Computed values

* Al<sub>5</sub>GaTe<sub>6</sub> (Cm, #8): HSE06+D3(BJ) (remark: doubtful: it includes the strain energy of another functional's geometry) GaTe–AlTe mixing energy (C2/m endmembers as reference) -1.560 meV per atom